Simulation summary

orthorhombic YBiAl2O6 (yttrium bismuth aluminum oxide) (space group Pmc21) / DD-RSH-CAM with spin-orbit coupling / calculated excess of the least direct gap over the band gap by DD-RSH-CAM: 0.14 eV
hexagonal ZnAl3ZrN5 (zinc aluminum zirconium nitride) (space group P63mc) / DD-RSH-CAM with spin-orbit coupling / calculated excess of the least direct gap over the band gap by DD-RSH-CAM: 0.71 eV
orthorhombic K3TeSe2Cl (space group Amm2) / DD-RSH-CAM with spin-orbit coupling / calculated excess of the least direct gap over the band gap by DD-RSH-CAM: 0.24 eV
orthorhombic NaBeB3O6 (space group Pna21) / DD-RSH-CAM / calculated excess of the least direct gap over the band gap by DD-RSH-CAM: 0.05 eV
monoclinic Ga15P5Se11 (space group Cm) / DD-RSH-CAM with spin-orbit coupling / calculated excess of the least direct gap over the band gap by DD-RSH-CAM: 0.00 eV
tetragonal MnRhZr2Te2 (manganese rhodium zirconium telluride) (space group P-4m2) / DD-RSH-CAM with spin-orbit coupling / calculated excess of the least direct gap over the band gap by DD-RSH-CAM: 0.69 eV
ε-Bi2O3 / DD-RSH-CAM with spin-orbit coupling / calculated excess of the least direct gap over the band gap by DD-RSH-CAM: 0.00 eV
trigonal BeGaAsTe (space group P3m1) / DD-RSH-CAM with spin-orbit coupling / calculated excess of the least direct gap over the band gap by DD-RSH-CAM: 0.00 eV
rhombohedral ZnAlAsSe (space group R3m) / DD-RSH-CAM with spin-orbit coupling / calculated excess of the least direct gap over the band gap by DD-RSH-CAM: 0.00 eV
tetragonal scheelite BiVO4 (space group I41/a) / DD-RSH-CAM with spin-orbit coupling / calculated excess of the least direct gap over the band gap by DD-RSH-CAM: 0.09 eV
tetragonal AgBS2 (space group I-42d) / DD-RSH-CAM with spin-orbit coupling / calculated excess of the least direct gap over the band gap by DD-RSH-CAM: 0.09 eV
B2O3 (space group Aea2) / DD-RSH-CAM / calculated excess of the least direct gap over the band gap by DD-RSH-CAM: 0.00 eV
hexagonal Ga2PSe (space group P63mc) / DD-RSH-CAM with spin-orbit coupling / calculated excess of the least direct gap over the band gap by DD-RSH-CAM: 0.00 eV
orthorhombic Cs2LiVO4 (cesium lithium vanadium oxide) (space group Cmc21) / DD-RSH-CAM with spin-orbit coupling / calculated excess of the least direct gap over the band gap by DD-RSH-CAM: 0.08 eV
tetragonal LiAlO2 (lithium aluminum oxide) (space group P-4m2) / DD-RSH-CAM / calculated excess of the least direct gap over the band gap by DD-RSH-CAM: 0.02 eV
monoclinic Bi2Br5Cl (space group Pm) / DD-RSH-CAM with spin-orbit coupling / calculated excess of the least direct gap over the band gap by DD-RSH-CAM: 0.00 eV
cubic ZnBe3Se4 (zinc beryllium selenide) (space group P-43m) / DD-RSH-CAM with spin-orbit coupling / calculated excess of the least direct gap over the band gap by DD-RSH-CAM: 0.00 eV
diamond cubic Si / DD-RSH-CAM / calculated excess of the least direct gap over the band gap by DD-RSH-CAM: 2.17 eV
rhombohedral PbTi2GeO6 (space group R3) / DD-RSH-CAM with spin-orbit coupling / calculated excess of the least direct gap over the band gap by DD-RSH-CAM: 0.54 eV
WMoSe4 (space group P-6m2) / DD-RSH-CAM with spin-orbit coupling / calculated excess of the least direct gap over the band gap by DD-RSH-CAM: 0.23 eV
rhombohedral KNbTe2 (potassium niobium telluride) (space group R3m) / DD-RSH-CAM with spin-orbit coupling / calculated excess of the least direct gap over the band gap by DD-RSH-CAM: 0.00 eV
ferroelectric LiNbO3 (space group R3c) / DD-RSH-CAM with spin-orbit coupling / calculated excess of the least direct gap over the band gap by DD-RSH-CAM: 0.10 eV
rhombohedral Sr7Al6HfO18 (strontium aluminum hafnium oxide) (space group R-3) / DD-RSH-CAM with spin-orbit coupling / calculated excess of the least direct gap over the band gap by DD-RSH-CAM: 0.03 eV
orthorhombic BeGeO3 (space group Aem2) / DD-RSH-CAM with spin-orbit coupling / calculated excess of the least direct gap over the band gap by DD-RSH-CAM: 0.05 eV